Simulation summary

r²SCAN+SOC predicts that MoTa₂(100) (C2/m, #12) (4.0 Å slab) has a vacuum work function of 4.13 eV.